DFT results

Task: estimate the a fit to the RPA's screening (on r²SCAN's bands) result for wurtzite magnesium telluride.
Answer: inverse screening length 1.09 Å⁻¹

Q: What does a fit to the RPA's screening (on r²SCAN's bands) give for wurtzite-derived N₃PZn₂?
A: The inverse screening length is 1.48 Å⁻¹.

Task: estimate the a fit to the RPA's screening (on r²SCAN's bands) result for perovskite cadmium metastannate.
Answer: inverse screening length 1.44 Å⁻¹

Q: What does a fit to the RPA's screening (on r²SCAN's bands) give for Al₇N₅O₃ (space group R3m, #160)?
A: The inverse screening length is 1.41 Å⁻¹.

Task: estimate the a fit to the RPA's screening (on r²SCAN's bands) result for Be₂O₃Pd (space group P4₂/mmc, #131).
Answer: inverse screening length 1.48 Å⁻¹

Task: estimate the a fit to the RPA's screening (on r²SCAN's bands) result for Al₃AsSe₃ (space group R3m, #160).
Answer: inverse screening length 1.19 Å⁻¹

Task: estimate the a fit to the RPA's screening (on r²SCAN's bands) result for BrCaCsI₃Na (space group Pnma, #62).
Answer: inverse screening length 1.14 Å⁻¹

Q: What does a fit to the RPA's screening (on r²SCAN's bands) give for scandium niobate (ScNbO₄) (space group I4₁md, #109)?
A: The inverse screening length is 1.43 Å⁻¹.

Task: estimate the a fit to the RPA's screening (on r²SCAN's bands) result for AgBeLiSiTe₄ (space group I4̄, #82).
Answer: inverse screening length 1.16 Å⁻¹

Task: estimate the a fit to the RPA's screening (on r²SCAN's bands) result for KNbTe2 (space group R3m).
Answer: inverse screening length 1.22 Å⁻¹

Task: estimate the a fit to the RPA's screening (on r²SCAN's bands) result for CaMg₂P₂ (space group P3̄m1, #164).
Answer: inverse screening length 1.20 Å⁻¹

Task: estimate the a fit to the RPA's screening (on r²SCAN's bands) result for magnesium metagermanate ilmenite.
Answer: inverse screening length 1.49 Å⁻¹